First-principles data

Q: What does DFT (r2SCAN) give for BaPtO3 (space group Cmcm)?
A: The maximum zone-centre phonon frequency ω_max of the modelled cell is 585.2 cm^-1.